{"compound": "saddle point for acidic hydrolysis of the Al-O bond in AlCl2(H2O)-OAl(OH)2(H2O), a cluster model of Al2O3, by H3O⁺ in water", "system": "3 further explicit waters, etchant at 1 mol/L, hydrolysis; at this point: Al-O breaks", "method": "ωB97M-V/SMD//B3LYP-D4", "Wiberg bond index of the Al–O bond to the leaving group": 0.08, "IAO atomic charge at the Al centre [e]": 1.23, "IAO charge q(O) of the leaving atom [e]": -0.90}